First-principles data

wurtzite AlAs [P63mc] by DFT (LDA) => a 3.982 Å, c-axis length 6.547 Å, volumetric mass density 3.764 g/cm^3, average nearest-neighbor distance 2.442 Å, minimum first-shell coordination distance d_min of Al 2.442 Å, longest center-to-vertex distance in the Al coordination polyhedron 2.451 Å [measured: AlAs (F-43m): density 3.73 g/cm³ (300 K)]
CSi7 [Cm] by DFT (PBEsol) => density of states N(E) averaged over approximately E_F ± 0.2 eV 0.068 states/eV per atom